Calculated properties

Si(100)-(2×1) surface with every surface dimer terminated by one H per atom, etch step H2O2(g) → H2O (near the surface, with no covalent bond to it) + O (on its neighbour Si and a further Si), with the surface's Si-Si parted (the first reaction of H2O2 near the Ge-Si back bond of (*Si)2(*SiH)GeH; Ge in place of the reacting Si atom), lateral cell area of 1.18 nm² / RPBE//r²SCAN+rVV10 (remark: not checked against measurements) / binding energy of the reactant on the surface before reaction (negative if bound) 0.14 eV / product energy with respect to the separated reactants -3.95 eV
amorphous SiO2 with 4.1 OH/nm², reaction O-SiMe(OMe)2* + H2O → O-SiMe(OH)(OMe)* + MeOH (co-reactant's ligand exchange; following O-H* + SiMe(OMe)3 → O-SiMe(OMe)2* + MeOH; the grafted Si is bonded to one O of the surface), 1.45 nm² slab cell / r²SCAN+rVV10 (remark: not checked against measurements; one patch of a glass that a learned potential made) / pre-reaction adsorption energy, negative when bound -0.55 eV / energy of reaction between isolated reactants and isolated products 0.19 eV / overall reaction energy at the best site found, separated reactants to separated products -0.08 eV / reaction energy from separated reactants to adsorbed products, before desorption -0.27 eV / energy needed to release the adsorbed product into the gas phase 0.46 eV